rev-vdW-DF2//r²SCAN+rVV10 run on amorphous MoO3 with 4.1 OH per nm² (a model of molybdenum's native oxide), reaction O-H* + Hf(NMe2)4 → O-Hf(NMe2)3* + HNMe2 (Hf(NMe2)4 = tetrakis(dimethylamido)hafnium) at a full inhibitor layer of ethanol (bound by EtOH + OH* → C2H5O* + H2O; 3.4 per nm²), 1.46 nm² cell (remark: not checked against measurements; from a constrained structure, not a true saddle; may be too low, as electrons probably enter the slab's coarsely sampled conduction band; one patch of a glass that a learned potential made) finished: apparent activation energy relative to the separated reactants = -0.75 eV, surface reaction barrier starting from the adsorbed state = 0.57 eV
r²SCAN + Boltzmann transport with a constant mean free path run on L21 ScPt2In, r2SCAN-relaxed structure (remark: this method missed its lab check; the lattice has imaginary phonons at 295 K in one or more functionals; the bands' parts of the mean Hall coefficient nearly cancel, so unequal scattering could change even its sign) finished: 1/(e·abs(mean R_H)) at 295 K = 16.2 ×10²² cm⁻³, μ_H/λ at 295 K (mean free path λ in nm) = 0.400 cm² V⁻¹ s⁻¹
TASK on r²SCAN+rVV10 geometries run on (0001)-oriented wurtzite-type Al0.67Sc0.33N between Re(0001) electrodes at zero bias, single-domain film 8 cation planes thick, atomically sharp interfaces, less abundant cation ordered in zigzag chains, hexagonal close-packed rhenium strained to match the film (remark: the same calculation in r2SCAN+rVV10 missed its lab check; includes any change in the interface's bonding) finished: ferroelectric modulation of the electron barrier height (polarisation away from minus towards the electrode) = -0.08 eV
r²SCAN+rVV10 run on bare TiN(100), reaction Ru(tmm)(CO)3 → Ru(tmm)(CO)2* + CO* (Ru(tmm)(CO)3 = tricarbonyl(trimethylenemethane)ruthenium) at a full inhibitor layer of butanal (bound by butanal → C4H7O* + ½ H2; 5.6 per nm²), less one molecule per cell,, 1.78 nm² cell (remark: not checked against measurements) finished: apparent activation energy relative to the separated reactants = 1.90 eV, surface reaction barrier starting from the adsorbed state = 2.48 eV, increase in TS energy caused by the inhibitor, relative to the uninhibited surface, each at its best site = 2.67 eV, ΔE, separated reactants → adsorbed products = 0.63 eV